First-principles data

intermetallic SrPtSn (Pnma, #62), structure optimized with r2SCAN, axes chosen so that c > a > b; r2SCAN with spin–orbit coupling + Boltzmann transport with a constant relaxation time (remark: the same calculation in r2SCAN missed its lab check on Hall coefficients for a constant mean free path; the mean Hall coefficient's sign depends on the scattering that is assumed); ordinary weak-field Hall coefficient at 295 K (negative if electron-like) (field along a) 6.04 ×10⁻¹⁰ m³/C; ordinary weak-field Hall coefficient at 295 K (negative if electron-like) (field along b) -3.45 ×10⁻¹⁰ m³/C; ordinary weak-field Hall coefficient at 295 K (negative if electron-like) (field along c) 3.90 ×10⁻¹⁰ m³/C; ordinary weak-field Hall coefficient at 295 K (negative if electron-like) (averaged over directions) 2.16 ×10⁻¹⁰ m³/C
zirconium aluminum antimonide (Zr5AlSb3) (P6_3/mcm, #193), crystal structure from r2SCAN; LAK + Boltzmann transport with a constant relaxation time (remark: the same calculation in r2SCAN missed its lab check on Hall coefficients for a constant mean free path); ordinary weak-field Hall coefficient at 295 K (negative if electron-like) (field along a) 2.32 ×10⁻¹⁰ m³/C; ordinary weak-field Hall coefficient at 295 K (negative if electron-like) (field along c) -8.94 ×10⁻¹⁰ m³/C; ordinary weak-field Hall coefficient at 295 K (negative if electron-like) (averaged over directions) -1.43 ×10⁻¹⁰ m³/C
scandium rhodium germanide (ScRhGe) (Pnma, #62), structure optimized with r2SCAN, axes chosen so that c > a > b; r2SCAN with spin–orbit coupling + Boltzmann transport with a constant mean free path (remark: the same calculation in r2SCAN missed its lab check; the mean Hall coefficient's sign depends on the scattering that is assumed); ordinary weak-field Hall coefficient at 295 K (negative if electron-like) (field along a) 4.12 ×10⁻¹⁰ m³/C; ordinary weak-field Hall coefficient at 295 K (negative if electron-like) (field along b) 2.63 ×10⁻¹⁰ m³/C; ordinary weak-field Hall coefficient at 295 K (negative if electron-like) (field along c) -7.03 ×10⁻¹⁰ m³/C; ordinary weak-field Hall coefficient at 295 K (negative if electron-like) (averaged over directions) -0.090 ×10⁻¹⁰ m³/C
antiperovskite Ti3InC (Pm-3m), r2SCAN structure; r2SCAN with spin–orbit coupling + Boltzmann transport with a constant relaxation time (remark: the same calculation in r2SCAN missed its lab check on Hall coefficients for a constant mean free path); ordinary weak-field Hall coefficient at 295 K (negative if electron-like) 1.97 ×10⁻¹⁰ m³/C
platinum bismuth sulfide (Pt3Bi2S2) (I2_13, #199), crystal structure from r2SCAN; PBEsol + Boltzmann transport with a constant relaxation time (remark: the same calculation in r2SCAN missed its lab check on Hall coefficients for a constant mean free path); ordinary weak-field Hall coefficient at 295 K (negative if electron-like) 12.2 ×10⁻¹⁰ m³/C
zirconium nickel antimonide (Zr5NiSb3) (P6_3/mcm, #193), crystal structure from r2SCAN; r2SCAN + Boltzmann transport with a constant mean free path (remark: this method missed its lab check; the mean Hall coefficient's sign depends on the scattering that is assumed; so anisotropic that a polycrystal's value can lie far from the mean); ordinary weak-field Hall coefficient at 295 K (negative if electron-like) (field along a) 0.602 ×10⁻¹⁰ m³/C; ordinary weak-field Hall coefficient at 295 K (negative if electron-like) (field along c) 7.03 ×10⁻¹⁰ m³/C; ordinary weak-field Hall coefficient at 295 K (negative if electron-like) (averaged over directions) 2.75 ×10⁻¹⁰ m³/C
LaNiAsO (P4/nmm, #129), crystal structure from r2SCAN; HSE06 + Boltzmann transport with a constant mean free path (remark: the same calculation in r2SCAN missed its lab check; the mean Hall coefficient's sign depends on the scattering that is assumed; so anisotropic that a polycrystal's value can lie far from the mean; numerically unsure, as it hardly conducts in one direction); ordinary weak-field Hall coefficient at 295 K (negative if electron-like) (field along a) 0.024 ×10⁻¹⁰ m³/C; ordinary weak-field Hall coefficient at 295 K (negative if electron-like) (field along c) -1.06 ×10⁻¹⁰ m³/C; ordinary weak-field Hall coefficient at 295 K (negative if electron-like) (averaged over directions) -0.337 ×10⁻¹⁰ m³/C
Chevrel phase LiMo6S8, crystal structure from r2SCAN; HSE06 + Boltzmann transport with a constant mean free path (remark: the same calculation in r2SCAN missed its lab check); ordinary weak-field Hall coefficient at 295 K (negative if electron-like) (field along a) 0.661 ×10⁻¹⁰ m³/C; ordinary weak-field Hall coefficient at 295 K (negative if electron-like) (field along c) 1.19 ×10⁻¹⁰ m³/C; ordinary weak-field Hall coefficient at 295 K (negative if electron-like) (averaged over directions) 0.835 ×10⁻¹⁰ m³/C
CsCl-type YTl (Pm-3m, #221), crystal structure from r2SCAN; LAK + Boltzmann transport with a constant mean free path (remark: the same calculation in r2SCAN missed its lab check); ordinary weak-field Hall coefficient at 295 K (negative if electron-like) -1.90 ×10⁻¹⁰ m³/C
ruthenium antimonide (RuSb) (Pnma, #62), structure optimized with r2SCAN, axes chosen so that c > a > b; LAK + Boltzmann transport with a constant mean free path (remark: the same calculation in r2SCAN missed its lab check; a component's sign depends on the scattering that is assumed); ordinary weak-field Hall coefficient at 295 K (negative if electron-like) (field along a) 2.44 ×10⁻¹⁰ m³/C; ordinary weak-field Hall coefficient at 295 K (negative if electron-like) (field along b) 0.670 ×10⁻¹⁰ m³/C; ordinary weak-field Hall coefficient at 295 K (negative if electron-like) (field along c) 1.71 ×10⁻¹⁰ m³/C; ordinary weak-field Hall coefficient at 295 K (negative if electron-like) (averaged over directions) 1.61 ×10⁻¹⁰ m³/C
intermetallic Ba5Pb3 (I4/mcm, #140), crystal structure from r2SCAN; PBEsol + Boltzmann transport with a constant relaxation time (remark: the same calculation in r2SCAN missed its lab check on Hall coefficients for a constant mean free path; the structure isn't fully relaxed; so anisotropic that a polycrystal's value can lie far from the mean); ordinary weak-field Hall coefficient at 295 K (negative if electron-like) (field along a) -57.5 ×10⁻¹⁰ m³/C; ordinary weak-field Hall coefficient at 295 K (negative if electron-like) (field along c) 78.3 ×10⁻¹⁰ m³/C; ordinary weak-field Hall coefficient at 295 K (negative if electron-like) (averaged over directions) -12.3 ×10⁻¹⁰ m³/C
intermetallic Ca2Pd2Ga (C2/c, #15), structure optimized with r2SCAN, axes chosen so that a > c > b; LAK + Boltzmann transport with a constant relaxation time (remark: the same calculation in r2SCAN missed its lab check on Hall coefficients for a constant mean free path; the mean Hall coefficient's sign depends on the scattering that is assumed; so anisotropic that a polycrystal's value can lie far from the mean); ordinary weak-field Hall coefficient at 295 K (negative if electron-like) (averaged over directions) -1.35 ×10⁻¹⁰ m³/C
lithium barium germanide (LiBaGe2) (Pnma, #62), structure optimized with r2SCAN, axes chosen so that c > a > b; r2SCAN with spin–orbit coupling + Boltzmann transport with a constant relaxation time (remark: the same calculation in r2SCAN missed its lab check on Hall coefficients for a constant mean free path; the mean Hall coefficient's sign depends on the scattering that is assumed; so anisotropic that a polycrystal's value can lie far from the mean); ordinary weak-field Hall coefficient at 295 K (negative if electron-like) (field along a) 4.09 ×10⁻¹⁰ m³/C; ordinary weak-field Hall coefficient at 295 K (negative if electron-like) (field along b) 1.62 ×10⁻¹⁰ m³/C; ordinary weak-field Hall coefficient at 295 K (negative if electron-like) (field along c) 3.15 ×10⁻¹⁰ m³/C; ordinary weak-field Hall coefficient at 295 K (negative if electron-like) (averaged over directions) 2.95 ×10⁻¹⁰ m³/C
L12 ScPt3 (Pm-3m), r2SCAN structure; r2SCAN with spin–orbit coupling + Boltzmann transport with a constant relaxation time (remark: the same calculation in r2SCAN missed its lab check on Hall coefficients for a constant mean free path); ordinary weak-field Hall coefficient at 295 K (negative if electron-like) 2.12 ×10⁻¹⁰ m³/C
full-Heusler Ni2ZrIn, crystal structure from r2SCAN; HSE06 + Boltzmann transport with a constant mean free path (remark: the same calculation in r2SCAN missed its lab check; the mean Hall coefficient's sign depends on the scattering that is assumed); ordinary weak-field Hall coefficient at 295 K (negative if electron-like) 0.218 ×10⁻¹⁰ m³/C
barium magnesium germanide (BaMg4Ge3) (P4/mmm, #123), crystal structure from r2SCAN; HSE06 + Boltzmann transport with a constant relaxation time (remark: the same calculation in r2SCAN missed its lab check on Hall coefficients for a constant mean free path; its Fermi surface is small, so slight doping could change this greatly; the mean Hall coefficient's sign depends on the scattering that is assumed); ordinary weak-field Hall coefficient at 295 K (negative if electron-like) (field along a) -81.8 ×10⁻¹⁰ m³/C; ordinary weak-field Hall coefficient at 295 K (negative if electron-like) (field along c) -138 ×10⁻¹⁰ m³/C; ordinary weak-field Hall coefficient at 295 K (negative if electron-like) (averaged over directions) -101 ×10⁻¹⁰ m³/C
zirconium titanium oxide (ZrTi2O) (Cmmm, #65), after r2SCAN structural relaxation, unit cell with c < a < b; LAK + Boltzmann transport with a constant relaxation time (remark: the same calculation in r2SCAN missed its lab check on Hall coefficients for a constant mean free path; the mean Hall coefficient's sign depends on the scattering that is assumed); ordinary weak-field Hall coefficient at 295 K (negative if electron-like) (field along a) -2.09 ×10⁻¹⁰ m³/C; ordinary weak-field Hall coefficient at 295 K (negative if electron-like) (field along b) 4.66 ×10⁻¹⁰ m³/C; ordinary weak-field Hall coefficient at 295 K (negative if electron-like) (field along c) -1.53 ×10⁻¹⁰ m³/C; ordinary weak-field Hall coefficient at 295 K (negative if electron-like) (averaged over directions) 0.347 ×10⁻¹⁰ m³/C
intermetallic BaCuSn2 (Cmcm, #63), after r2SCAN structural relaxation, unit cell with c < a < b; r2SCAN with spin–orbit coupling + Boltzmann transport with a constant mean free path (remark: the same calculation in r2SCAN missed its lab check; so anisotropic that a polycrystal's value can lie far from the mean); ordinary weak-field Hall coefficient at 295 K (negative if electron-like) (field along a) 4.62 ×10⁻¹⁰ m³/C; ordinary weak-field Hall coefficient at 295 K (negative if electron-like) (field along b) -1.60 ×10⁻¹⁰ m³/C; ordinary weak-field Hall coefficient at 295 K (negative if electron-like) (field along c) -2.71 ×10⁻¹⁰ m³/C; ordinary weak-field Hall coefficient at 295 K (negative if electron-like) (averaged over directions) 0.105 ×10⁻¹⁰ m³/C
intermetallic YAu3 (Pmmn, #59), r²SCAN geometry, a < c < b setting; r2SCAN with spin–orbit coupling + Boltzmann transport with a constant relaxation time (remark: the same calculation in r2SCAN missed its lab check on Hall coefficients for a constant mean free path; the mean Hall coefficient's sign depends on the scattering that is assumed); ordinary weak-field Hall coefficient at 295 K (negative if electron-like) (field along a) -4.58 ×10⁻¹⁰ m³/C; ordinary weak-field Hall coefficient at 295 K (negative if electron-like) (field along b) -3.81 ×10⁻¹⁰ m³/C; ordinary weak-field Hall coefficient at 295 K (negative if electron-like) (field along c) 0.953 ×10⁻¹⁰ m³/C; ordinary weak-field Hall coefficient at 295 K (negative if electron-like) (averaged over directions) -2.48 ×10⁻¹⁰ m³/C
hexagonal tantalum disilicide; r2SCAN + Boltzmann transport with electron-phonon scattering (remark: this method missed its lab check on Hall coefficients for a constant mean free path); ordinary weak-field Hall coefficient at 295 K (negative if electron-like) (field along a) -2.60 ×10⁻¹⁰ m³/C; ordinary weak-field Hall coefficient at 295 K (negative if electron-like) (field along c) 4.54 ×10⁻¹⁰ m³/C; ordinary weak-field Hall coefficient at 295 K (negative if electron-like) (averaged over directions) -0.219 ×10⁻¹⁰ m³/C
lanthanum osmium boride (LaOs2B2) (Fddd, #70), r²SCAN geometry, a < b < c setting; PBEsol + Boltzmann transport with a constant relaxation time (remark: the same calculation in r2SCAN missed its lab check on Hall coefficients for a constant mean free path; the mean Hall coefficient's sign depends on the scattering that is assumed; so anisotropic that a polycrystal's value can lie far from the mean); ordinary weak-field Hall coefficient at 295 K (negative if electron-like) (field along a) -5.91 ×10⁻¹⁰ m³/C; ordinary weak-field Hall coefficient at 295 K (negative if electron-like) (field along b) -3.28 ×10⁻¹⁰ m³/C; ordinary weak-field Hall coefficient at 295 K (negative if electron-like) (field along c) 0.578 ×10⁻¹⁰ m³/C; ordinary weak-field Hall coefficient at 295 K (negative if electron-like) (averaged over directions) -2.87 ×10⁻¹⁰ m³/C
CeCo4B4-type YRh4B4, crystal structure from r2SCAN; HSE06 + Boltzmann transport with a constant mean free path (remark: the same calculation in r2SCAN missed its lab check); ordinary weak-field Hall coefficient at 295 K (negative if electron-like) (field along a) -0.393 ×10⁻¹⁰ m³/C; ordinary weak-field Hall coefficient at 295 K (negative if electron-like) (field along c) -3.82 ×10⁻¹⁰ m³/C; ordinary weak-field Hall coefficient at 295 K (negative if electron-like) (averaged over directions) -1.54 ×10⁻¹⁰ m³/C
intermetallic LiNi2Sn (Fm-3m, #225), crystal structure from r2SCAN; HSE06 + Boltzmann transport with a constant mean free path (remark: the same calculation in r2SCAN missed its lab check; the lattice has imaginary phonons at 295 K in one or more functionals); ordinary weak-field Hall coefficient at 295 K (negative if electron-like) 0.095 ×10⁻¹⁰ m³/C
rhodium germanide (Rh5Ge3) (Pbam, #55), after r2SCAN structural relaxation, unit cell with c < a < b; LAK + Boltzmann transport with a constant relaxation time (remark: the same calculation in r2SCAN missed its lab check on Hall coefficients for a constant mean free path; a component's sign depends on the scattering that is assumed); ordinary weak-field Hall coefficient at 295 K (negative if electron-like) (field along a) -1.19 ×10⁻¹⁰ m³/C; ordinary weak-field Hall coefficient at 295 K (negative if electron-like) (field along b) 2.55 ×10⁻¹⁰ m³/C; ordinary weak-field Hall coefficient at 295 K (negative if electron-like) (field along c) -0.082 ×10⁻¹⁰ m³/C; ordinary weak-field Hall coefficient at 295 K (negative if electron-like) (averaged over directions) 0.427 ×10⁻¹⁰ m³/C
ScIr3Si7 (R-3c), r2SCAN structure; r2SCAN with spin–orbit coupling + Boltzmann transport with a constant relaxation time (remark: the same calculation in r2SCAN missed its lab check on Hall coefficients for a constant mean free path; its Fermi surface is small, so slight doping could change this greatly; the mean Hall coefficient's sign depends on the scattering that is assumed); ordinary weak-field Hall coefficient at 295 K (negative if electron-like) (field along a) 154 ×10⁻¹⁰ m³/C; ordinary weak-field Hall coefficient at 295 K (negative if electron-like) (field along c) 21.9 ×10⁻¹⁰ m³/C; ordinary weak-field Hall coefficient at 295 K (negative if electron-like) (averaged over directions) 110 ×10⁻¹⁰ m³/C
intermetallic YRuGa3 (Pm-3m, #221), crystal structure from r2SCAN; LAK + Boltzmann transport with a constant relaxation time (remark: the same calculation in r2SCAN missed its lab check on Hall coefficients for a constant mean free path; the mean Hall coefficient's sign depends on the scattering that is assumed); ordinary weak-field Hall coefficient at 295 K (negative if electron-like) -0.849 ×10⁻¹⁰ m³/C
tantalum antimonide (Ta5Sb4) (I4/m, #87), crystal structure from r2SCAN; LAK + Boltzmann transport with a constant mean free path (remark: the same calculation in r2SCAN missed its lab check; a component's sign depends on the scattering that is assumed); ordinary weak-field Hall coefficient at 295 K (negative if electron-like) (field along a) 1.51 ×10⁻¹⁰ m³/C; ordinary weak-field Hall coefficient at 295 K (negative if electron-like) (field along c) -15.8 ×10⁻¹⁰ m³/C; ordinary weak-field Hall coefficient at 295 K (negative if electron-like) (averaged over directions) -4.25 ×10⁻¹⁰ m³/C
MgZn2-type Li2Ca, crystal structure from r2SCAN; PBEsol + Boltzmann transport with a constant mean free path (remark: the same calculation in r2SCAN missed its lab check; a component's sign depends on the scattering that is assumed); ordinary weak-field Hall coefficient at 295 K (negative if electron-like) (field along a) 0.878 ×10⁻¹⁰ m³/C; ordinary weak-field Hall coefficient at 295 K (negative if electron-like) (field along c) -1.60 ×10⁻¹⁰ m³/C; ordinary weak-field Hall coefficient at 295 K (negative if electron-like) (averaged over directions) 0.053 ×10⁻¹⁰ m³/C
intermetallic HfCuGa (P6_3/mmc, #194), crystal structure from r2SCAN; r2SCAN + Boltzmann transport with a constant relaxation time (remark: this method missed its lab check on Hall coefficients for a constant mean free path; the lattice has imaginary phonons at 295 K in one or more functionals); ordinary weak-field Hall coefficient at 295 K (negative if electron-like) (field along a) 0.260 ×10⁻¹⁰ m³/C; ordinary weak-field Hall coefficient at 295 K (negative if electron-like) (field along c) 5.19 ×10⁻¹⁰ m³/C; ordinary weak-field Hall coefficient at 295 K (negative if electron-like) (averaged over directions) 1.90 ×10⁻¹⁰ m³/C
Ni3Pb2S2 (R-3m), r2SCAN structure; r2SCAN + Boltzmann transport with a constant mean free path (remark: this method missed its lab check; the bands' parts of the mean Hall coefficient nearly cancel, so unequal scattering could change even its sign); ordinary weak-field Hall coefficient at 295 K (negative if electron-like) (field along a) -5.17 ×10⁻¹⁰ m³/C; ordinary weak-field Hall coefficient at 295 K (negative if electron-like) (field along c) -5.65 ×10⁻¹⁰ m³/C; ordinary weak-field Hall coefficient at 295 K (negative if electron-like) (averaged over directions) -5.33 ×10⁻¹⁰ m³/C
titanium iridium silicide (TiIrSi) (Pnma, #62), structure optimized with r2SCAN, axes chosen so that c > a > b; PBEsol + Boltzmann transport with a constant relaxation time (remark: the same calculation in r2SCAN missed its lab check on Hall coefficients for a constant mean free path; a component's sign depends on the scattering that is assumed); ordinary weak-field Hall coefficient at 295 K (negative if electron-like) (field along a) -1.12 ×10⁻¹⁰ m³/C; ordinary weak-field Hall coefficient at 295 K (negative if electron-like) (field along b) -0.573 ×10⁻¹⁰ m³/C; ordinary weak-field Hall coefficient at 295 K (negative if electron-like) (field along c) -0.915 ×10⁻¹⁰ m³/C; ordinary weak-field Hall coefficient at 295 K (negative if electron-like) (averaged over directions) -0.870 ×10⁻¹⁰ m³/C
intermetallic LaRh3Ga2 (P6/mmm, #191), crystal structure from r2SCAN; HSE06 + Boltzmann transport with a constant relaxation time (remark: the same calculation in r2SCAN missed its lab check on Hall coefficients for a constant mean free path; may not be converged; so anisotropic that a polycrystal's value can lie far from the mean); ordinary weak-field Hall coefficient at 295 K (negative if electron-like) (field along a) -0.250 ×10⁻¹⁰ m³/C; ordinary weak-field Hall coefficient at 295 K (negative if electron-like) (field along c) 11.1 ×10⁻¹⁰ m³/C; ordinary weak-field Hall coefficient at 295 K (negative if electron-like) (averaged over directions) 3.53 ×10⁻¹⁰ m³/C